Ir self-diffusion along the coincidence interface of Ir(111) with β-Si3N4(0001), coincidence-site match of 25:3 surface cells, θ = 30°, Si₃N₄ strain 3.2%, 3.2% by GGA-PBEsol (remark: the same calculation in r2SCAN missed its lab check; an idealized interface) -> Ir monovacancy formation energy 0.22 eV, formation energy of the Ir self-interstitial atom (SIA) 0.74 eV
Ir self-diffusion along the Σ11 (113)[1-10] symmetric tilt grain boundary in fcc Ir by r²SCAN (remark: this method missed its lab check) -> Ir monovacancy formation energy 1.45 eV, formation energy of the Ir self-interstitial atom (SIA) 6.05 eV